Ca5Zn2Al (space group Fmmm), Sn substituting for Zn, 1 in 8 by DFT-r2SCAN (remark: doubtful) → ΔE_sub -1.11 eV
ZrTi2N4 (space group Cmcm), Ga substituting for Ti, 1 in 12 by MACE-MPA-0 (machine-learned potential) → ΔE_sub 4.24 eV
Fe5Al8 (space group I-43m), Pt substituting for Fe (12-fold site), 1 in 10 by DFT-HSE06 (remark: doubtful: it includes the strain energy of another functional's geometry) → ΔE_sub -1.88 eV
bridgmanite (MgSiO₃), As_Mg defect, 1/8 substitution by DFT-r2SCAN → ΔE_sub 8.29 eV
MoCoNi2Si5 (space group I-4m2), Re substituting for Mo, 1 in 5 by DFT-HSE06 → ΔE_sub 0.55 eV
Mg4Ir2GeSi (space group P-6m2), As substituting for Ge, 1 in 4 by r2SCAN+SOC → ΔE_sub -0.12 eV
SnFeNb₆ (space group Pm3̄, #200), Co_Fe defect, 1/4 substitution by PET-OMat-S (machine-learned potential) → ΔE_sub -0.05 eV
ordered In₀.₇₅Al₀.₂₅P₀.₅As₀.₅ (space group P3m1, #156), Se_As defect (next to 4 In), 1/8 substitution by DFT-PBEsol (remark: doubtful) → ΔE_sub 0.01 eV
ordered TaTi₃Si₂.₅Ge₁.₅ (space group Pm, #6), Mo_Ta defect (next to 3 Ge, 5 Si, 2 Ta and 2 Ti), 1/4 substitution by rev-vdW-DF2 (remark: doubtful: it includes the strain energy of another functional's geometry) → ΔE_sub 0.41 eV
Al₇PAs₆ (space group Cm, #8), Si_As defect (site 6 of 6), 1/18 substitution by DFT-r2SCAN → ΔE_sub 2.60 eV
ilmenite-type ZnGeO₃ (space group R3̄, #148), P_Ge defect, 1/8 substitution by DFT-PBEsol → ΔE_sub 0.86 eV
ordered BeSe₀.₅Te₀.₅ (space group I4̄2d, #122), P_Se defect, 1/16 substitution by r2SCAN+rVV10 (remark: doubtful: it includes the strain energy of another functional's geometry) → ΔE_sub 2.12 eV